{"formula": "CaNiCN", "sg": "P4/nmm, No. 129", "xc": "LDA", "density of states N(E) averaged over approximately E_F ± 0.4 eV [states/eV per atom]": 0.306}
{"formula": "Pt₂NiCuAl₆", "sg": "P3m1, No. 156", "xc": "MACE-MPA-0 (machine-learned potential)", "average volume per atom [Å³ per atom]": 15}
{"formula": "La₃RuIn", "sg": "P6₃/mmc, No. 194", "xc": "PET-OMat-S (machine-learned potential)", "elastic stiffness c44 [GPa]": 17.87, "Poisson's ratio (Hill)": 0.258, "polycrystalline longitudinal elastic wave velocity v_l [km s⁻¹]": 3.055, "aggregate shear-wave velocity V_S [km s⁻¹]": 1.746, "Debye temperature from elastic wave velocities [K]": 184.5}
{"formula": "Pb₆SnPTe₆", "sg": "P1, No. 1", "case": "near configuration", "xc": "LDA", "remark": "doubtful: it includes the strain energy of another functional's geometry", "pair binding energy (negative = bound) [eV]": 0.400}
{"formula": "Bi₂Sn₃As₆", "sg": "Cm, No. 8", "case": "In_Sn (site 1 of 3), site fraction 1/9", "xc": "MS-PBEl", "remark": "doubtful: it includes the strain energy of another functional's geometry", "energy of substitution [eV]": 0.0}
{"formula": "YbCuAs2", "sg": "P4/nmm", "xc": "HSE06", "calculated bandgap energy [eV]": 0.0}
{"formula": "HfZrMoIr", "sg": "F-43m, No. 216", "xc": "PBEsol", "average volume per atom [Å³ per atom]": 17}
{"formula": "Hg2STe", "sg": "P-4m2", "case": "Cl substituting for Te, 1 in 8", "xc": "r2SCAN", "a-axis lattice constant [angstrom]": 4.415, "c-axis lattice parameter [angstrom]": 6.297, "average bond length at the dopant site (4 nearest neighbors) [angstrom]": 2.950, "relative variation of the volume per atom [%]": -0.030}
{"formula": "Mo3Pd13", "sg": "Amm2", "case": "neutral Mo vacancy (next to 1 Mo and 11 Pd), 32-atom cell", "xc": "r2SCAN", "average displacement of first-nearest-neighbor atoms away from the defect site [angstrom]": -0.004, "largest atomic shift in the host crystal [angstrom]": 0.114}
{"formula": "ordered W₂.₅Mo₀.₅Al", "sg": "P-4m2, No. 115", "xc": "OFR2", "average volume per atom [Å³ per atom]": 15}
{"formula": "W₃MoS₄Te₄", "case": "2D slab", "xc": "r2SCAN", "a-axis lattice constant [angstrom]": 3.369, "lattice parameter b [angstrom]": 11.63, "thickness d from the bottommost to the topmost atom [angstrom]": 3.673}
{"formula": "Zr2Pt3Se10", "sg": "C2/m", "case": "sheet, 2 layers", "xc": "SG4", "electron affinity [eV]": 4.6}
{"formula": "Mn₂As", "sg": "F-43m, No. 216", "case": "(110) slab, 9.7-Å-thick slab", "xc": "PBEsol", "remark": "doubtful", "surface formation energy [J/m^2]": 1.9}
{"formula": "Fe₁₂PtPd₃", "sg": "Im-3m, No. 229", "xc": "optB86b-vdW", "density of states N(E) averaged over approximately E_F ± 0.4 eV [states/eV per atom]": 1.240, "spin polarisation near the Fermi level [%]": -36.84, "maximum spin magnetic moment on a single atom [μ_B]": 2.617}
{"formula": "Cd₂ZnHg₅S₂Te₆", "sg": "Cm, No. 8", "xc": "HSE06", "remark": "doubtful: it includes the strain energy of another functional's geometry", "ΔH_mix relative to CdHg₃STe₃ (Pmm2) and CdZn₃STe₃ (Pmm2) [meV atom⁻¹]": 0.816}
{"formula": "ordered BaSn₀.₅Ge₀.₅", "sg": "Amm2, No. 38", "case": "(010) slab, 10.3-Å-thick slab", "xc": "LDA", "surface formation energy [J/m^2]": 1.0}
{"formula": "Sr₂Ir₅Ge₄", "sg": "Fmmm, No. 69", "case": "neutral V_Ir (site 1 of 3), 33-atom simulation cell, with respect to the elemental phases", "xc": "PBEsol", "defect formation enthalpy ΔH_f [eV]": 1.4}
{"formula": "ordered ZnSe₀.₃₇₅Te₀.₆₂₅", "sg": "Cm, No. 8", "xc": "PBEsol", "calculated largest spacing between adjacent energy levels near the Fermi level [eV]": 0.649, "calculated occupied-unoccupied gap [eV]": 0.649}
{"formula": "In₂CuMnS₄", "sg": "I-42m, No. 121", "xc": "r2SCAN+rVV10", "density of states N(E) averaged over approximately E_F ± 0.4 eV [states/eV per atom]": 0.343, "spin polarisation near the Fermi level [%]": -45.50, "maximum spin magnetic moment on a single atom [μ_B]": 4.164}
{"formula": "L12 PdCu₃", "case": "Au_Cu, Au doping level: 8.33%", "xc": "HSE06", "density of states N(E) averaged over approximately E_F ± 0.4 eV [states/eV per atom]": 0.237}
{"formula": "InAl₇PAs₇", "sg": "Cm, No. 8", "xc": "r2SCAN", "a-axis lattice constant [angstrom]": 13.96, "lattice parameter b [angstrom]": 8.059, "c-axis lattice parameter [angstrom]": 6.992}
{"formula": "AgInS₂", "sg": "Pmn2₁, No. 31", "case": "(100) slab, 6.2-Å-thick slab", "xc": "PBEsol", "surface formation energy [J/m^2]": 0.3}
{"formula": "Sc3Te4", "sg": "P-1", "case": "I substituting for Te (4-fold site), 1 in 20", "xc": "r2SCAN", "density of states N(E) averaged over approximately E_F ± 0.4 eV [states/eV per atom]": 0.477}
{"formula": "Sr2CaIn2As4", "sg": "C2/m", "case": "(010) surface, 8.5 Å film", "xc": "HISS", "electron affinity [eV]": 3.5}